DFT results

Calculations on PtNiPd4Ru2Ge4 in I-42m, No. 121 with r2SCAN+rVV10 (remark: doubtful: the cell and its end members may not have kept one structure) yield a mixing energy relative to RuPd2NiGe2 and RuPd2PtGe2 in the P-4m2 structure of 9.248 meV/atom.